When the coincidence interface of RuAl(110) with Ti-terminated TiN(111) (matched at 13:21 surface cells, rotated by 11.3°, TiN strained by 1.7% and -1.2%) is calculated with r²SCAN+rVV10 (remark: the same calculation in r2SCAN missed its lab check; an idealized interface), the work of adhesion (W_adh) is 5.22 J/m2.

We ran vdW-DF-cx on the C54 TiSi2(001) / one sheet of graphene / C54 TiSi2(001) junction (listed from the bottom up, matched at 1:4:1 surface cells, strained by up to 1.8%, each crystal's close-packed rows turned from the last one's by 29° then 29°, with a the shortest axis and c the longest, taking the sheet's zigzag rows) (remark: the same calculation in r2SCAN missed its lab check; an idealized interface) and found that its work of adhesion (between the graphene and the upper TiSi2) is 0.64 J/m².

We ran r2SCAN on the bcc Mo(110) / Mo-terminated A15 Mo3Al(001) junction (listed from the bottom up, matched at 14:4 surface cells, strained by up to 2.3%, close-packed rows parallel) (remark: this method missed its lab check; an idealized interface; a lower structure may exist) and found that its work of adhesion of Mo3Al on Mo is 4.58 J/m2.

When the fcc Cu(111) / bcc Mo(110) junction (the lowest in energy of 3 small samples, listed from the bottom up, matched at 10:8 surface cells, strained by up to 0.9%, each crystal's close-packed rows turned from the last one's by 6°, with about 50% of the atoms exchanged at random between the two interfacial planes) is calculated with RPBE (remark: the same calculation in r2SCAN missed its lab check; the mixing is imposed, and needn't be stable), the work of adhesion (W_adh) between the lower copper and upper molybdenum slabs, including the energy to unmix the interface is 1.70 J/m2.

We ran RPBE on an Ta-terminated rock-salt TaN(111) barrier layer of 11 atomic planes between bcc Mo(110) leads (listed from the bottom up, matched at 6:5:6 surface cells, strained by up to 0.9%, each crystal's close-packed rows turned from the last one's by 19° then 19°) (remark: the same calculation in r2SCAN missed its lab check; an idealized interface) and found that its thermodynamic work of adhesion, upper molybdenum on TaN is 4.58 J/m2.

We ran r²SCAN+rVV10 on the coincidence interface of Si-terminated CoSi2(111) with β-Si3N4(0001) (matched at 4:1 surface cells, rotated by 0°, Si3N4 strained by -1.2% and -1.2%) (remark: the same calculation in r2SCAN missed its lab check; an idealized interface) and found that its work of adhesion (W_adh) is 3.51 J/m2.

We ran RPBE on the C11b WSi2(110) / 4 atomic planes of rock-salt TiN(001) / C11b WSi2(110) junction (listed from the bottom up, matched at 6:12:6 surface cells, strained by up to 2.3%, each crystal's close-packed rows turned from the last one's by 3° then 3°) (remark: the same calculation in r2SCAN missed its lab check; an idealized interface) and found that its Wad between TiN and the overlying WSi2 is 0.93 J/m2.

When the face-centred cubic Rh(111) contact with a 4-atomic-layer rocksalt-structure ZrN(001) interlayer (listed from the bottom up, matched at 5:3:5 surface cells, strained by up to 1.6%, each crystal's close-packed rows turned from the last one's by 14° then 14°, the two leads aligned) is calculated with PBEsol (remark: the same calculation in r2SCAN missed its lab check; an idealized interface), the thermodynamic work of adhesion, upper rhodium on ZrN is 2.45 J/m2.

When the bcc Mo(110) / one sheet of graphene / bcc Mo(110) junction (listed from the bottom up, matched at 6:8:6 surface cells, strained by up to 2.3%, each crystal's close-packed rows turned from the last one's by 7° then 7°, taking the sheet's zigzag rows) is calculated with r²SCAN+rVV10 (remark: the same calculation in r2SCAN missed its lab check; an idealized interface; a layer is distorted or partly rebuilt), the work of adhesion (between the graphene and the upper Mo) is 1.46 J/m².

We ran RPBE on a slab of Ta-terminated rocksalt TaN(111) (7 atomic layers) sandwiched between two C11b WSi2(110) electrodes (listed from the bottom up, matched at 3:7:3 surface cells, strained by up to 3.4%, each crystal's close-packed rows turned from the last one's by 19° then 19°) (remark: the same calculation in r2SCAN missed its lab check; an idealized interface; a lower structure may exist) and found that its Wad between TaN and the overlying WSi2 is 4.29 J/m2.

We ran r2SCAN on the coincidence interface of Al(111) with Al-terminated α-Al2O3(0001) (matched at 3:1 surface cells, rotated by 30°, Al2O3 strained by 2.8% and 2.8%) (remark: this method missed its lab check; an idealized interface) and found that its work of adhesion (W_adh) is 0.91 J/m2 and its work of separation along the original interface plane, each face keeping its interfacial atoms is 1.54 J/m2.

When the (110)-oriented all-bcc W/Ta/W sandwich with a spacer of 7 Ta monolayers (listed from the bottom up, strained by up to 2.7%, close-packed rows parallel) is calculated with r2SCAN (remark: this method missed its lab check; an idealized interface), the interfacial adhesion energy between the Ta and the upper W is 6.46 J/m2.

We ran r²SCAN+rVV10 on the coincidence interface of C54 TiSi2(001) with Ta-terminated WC-type TaN(0001) (matched at 7:19 surface cells, rotated by 4.2°, TaN strained by -1.2% and -1.8%, with a the shortest axis and c the longest) (remark: the same calculation in r2SCAN missed its lab check; an idealized interface) and found that its work of adhesion (W_adh) is 4.76 J/m2.

When the L12 Al3Sc(111) / 7 atomic planes of N-terminated rock-salt TaN(111) / L12 Al3Sc(111) junction (listed from the bottom up, matched at 4:13:4 surface cells, strained by up to 2.1%, each crystal's close-packed rows turned from the last one's by 14° then 14°, the two leads aligned) is calculated with PBEsol (remark: the same calculation in r2SCAN missed its lab check; an idealized interface), the Wad between TaN and the overlying Al3Sc is 1.99 J/m2.

We ran PBEsol on the fcc Ir(111) / 7 atomic planes of N-terminated rock-salt TiN(111) / fcc Ir(111) junction (listed from the bottom up, matched at 16:13:16 surface cells, strained by up to 0.5%, each crystal's close-packed rows turned from the last one's by 14° then 14°, the two leads twinned) (remark: the same calculation in r2SCAN missed its lab check; an idealized interface; a lower structure may exist) and found that its work of adhesion of the interface between the lower Ir and the TiN layer is 2.23 J/m2 and its thermodynamic work of adhesion, upper iridium on TiN is 2.19 J/m2.

When the bcc Mo(110) / Pnma Ru2Si(010) junction (listed from the bottom up, matched at 11:2 surface cells, strained by up to 0.4%, each crystal's close-packed rows turned from the last one's by 6°) is calculated with PBEsol (remark: the same calculation in r2SCAN missed its lab check; an idealized interface), the work of adhesion of Ru2Si on Mo is 4.81 J/m2.

When the coincidence interface of tetragonal MoSi2(110) with β-Si3N4(0001) (matched at 3:1 surface cells, rotated by 29.9°, Si3N4 strained by 3.1% and 2.8%) is calculated with RPBE (remark: the same calculation in r2SCAN missed its lab check; an idealized interface; a lower structure may exist), the work of adhesion (W_adh) is 1.76 J/m2 and the work of separation along the original interface plane, each face keeping its interfacial atoms is 1.76 J/m2.

We ran PBEsol on the coincidence interface of Al-terminated θ-CuAl2(001) with N-terminated WC-type TaN(0001) (matched at 3:15 surface cells, rotated by 15°, TaN strained by 0.1% and -3.7%) (remark: the same calculation in r2SCAN missed its lab check; an idealized interface; the partner is strained, as a thick film wouldn't be; a lower structure may exist; the parted face is only metastable) and found that its work of adhesion (W_adh) is 4.76 J/m2 and its work of separation along the original interface plane, each face keeping its interfacial atoms is 5.30 J/m2.

We ran rev-vdW-DF2 on the coincidence interface of Al3Sc(111) with two sheets of graphene (matched at 3:16 surface cells, rotated by 30°, graphene strained by 1.8% and 1.8%) (remark: the same calculation in r2SCAN missed its lab check; an idealized interface) and found that its work of adhesion (W_adh) is 0.33 J/m2.

We ran r2SCAN on the Cu(111) / Ir(111) heterojunction, both fcc (the lowest in energy of 3 small samples, listed from the bottom up, matched at 13:12 surface cells, strained by up to 1.7%, each crystal's close-packed rows turned from the last one's by 16°, with about 25% of the atoms exchanged at random between the two interfacial planes) (remark: this method missed its lab check; the mixing is imposed, and needn't be stable) and found that its work of adhesion (W_adh) between the lower copper and upper iridium slabs, including the energy to unmix the interface is 3.23 J/m2.

When the fcc Ir(111) / 4 atomic planes of CsCl-type NiAl(110) / fcc Ir(111) junction (listed from the bottom up, matched at 13:7:13 surface cells, strained by up to 1.8%, close-packed rows parallel, the two leads twinned) is calculated with RPBE (remark: the same calculation in r2SCAN missed its lab check; an idealized interface), the thermodynamic work of adhesion, upper iridium on NiAl is 3.54 J/m2.

When the coincidence interface of Si-terminated NiSi2(111) with Ti-terminated TiN(111) (matched at 7:12 surface cells, rotated by 10.9°, TiN strained by -2.8% and -2.8%) is calculated with RPBE (remark: the same calculation in r2SCAN missed its lab check; an idealized interface), the work of adhesion (W_adh) is 2.96 J/m2.

When the hcp Ru(0001) / 7 atomic planes of hcp Ti(0001) / hcp Ru(0001) junction (listed from the bottom up, matched at 16:13:16 surface cells, strained by up to 1.5%, each crystal's close-packed rows turned from the last one's by 14° then 14°) is calculated with RPBE (remark: the same calculation in r2SCAN missed its lab check; an idealized interface), the interfacial adhesion energy between the Ti and the upper Ru is 4.35 J/m2.

When the hcp Ru(0001) / 7 atomic planes of Ta-terminated rock-salt TaN(111) / fcc Cu(111) junction (listed from the bottom up, matched at 12:9:13 surface cells, strained by up to 1.4%, each crystal's close-packed rows turned from the last one's by 30° then 14°) is calculated with PBEsol (remark: the same calculation in r2SCAN missed its lab check; an idealized interface; a lower structure may exist), the work of adhesion of the interface between the lower Ru and the TaN layer is 6.02 J/m2 and the thermodynamic work of adhesion, upper copper on TaN is 4.25 J/m2.

We ran RPBE on the bcc Mo(110) / 6 atomic planes of O-terminated monoclinic MoO2(010) / bcc Mo(110) junction (listed from the bottom up, matched at 12:3:12 surface cells, strained by up to 2.8%, each crystal's close-packed rows turned from the last one's by 12° then 12°) (remark: the same calculation in r2SCAN missed its lab check; an idealized interface; a layer is distorted or partly rebuilt; a lower structure may exist) and found that its thermodynamic work of adhesion, upper molybdenum on MoO2 is 2.12 J/m2.

When the bcc W(110) / 4 atomic planes of Mo2N (fcc metal with ordered N in half of its octahedral holes)(001) / bcc W(110) junction (listed from the bottom up, matched at 8:3:8 surface cells, strained by up to 2.7%, each crystal's close-packed rows turned from the last one's by 8° then 8°) is calculated with RPBE (remark: the same calculation in r2SCAN missed its lab check; an idealized interface; a layer is distorted or partly rebuilt), the thermodynamic work of adhesion, upper tungsten on Mo2N is 3.85 J/m2.

We ran PBEsol on the N-terminated rock-salt TaN(111) / CsCl-type RuAl(110) junction (listed from the bottom up, matched at 12:8 surface cells, strained by up to 2.2%, each crystal's close-packed rows turned from the last one's by 8°) (remark: the same calculation in r2SCAN missed its lab check; an idealized interface) and found that its adhesion energy of RuAl on TaN is 2.10 J/m2.

We ran RPBE on the L12 Al3Sc(111) / 4 atomic planes of rock-salt TiN(001) / L12 Al3Sc(111) junction (listed from the bottom up, matched at 3:10:3 surface cells, strained by up to 2.3%, close-packed rows parallel, the two leads aligned) (remark: the same calculation in r2SCAN missed its lab check; an idealized interface) and found that its Wad between TiN and the overlying Al3Sc is 0.90 J/m2.

We ran RPBE on the bcc Mo(110) / L12 Zr3Al(111) junction (listed from the bottom up, matched at 18:4 surface cells, strained by up to 2.3%, close-packed rows parallel) (remark: the same calculation in r2SCAN missed its lab check; an idealized interface) and found that its work of adhesion of Zr3Al on Mo is 3.70 J/m2.

When the Mo (bcc)/OsAl (CsCl prototype) junction with both layers (110)-oriented (listed from the bottom up, matched at 4:2 surface cells, strained by up to 2.6%, close-packed rows parallel) is calculated with RPBE (remark: the same calculation in r2SCAN missed its lab check; an idealized interface), the work of adhesion of OsAl on Mo is 5.03 J/m2.

We ran RPBE on the bcc Mo(110) / 4 atomic planes of CsCl-type RuAl(110) / bcc Mo(110) junction (listed from the bottom up, matched at 4:2:4 surface cells, strained by up to 2.8%, close-packed rows parallel) (remark: the same calculation in r2SCAN missed its lab check; an idealized interface) and found that its thermodynamic work of adhesion, upper molybdenum on RuAl is 4.82 J/m2.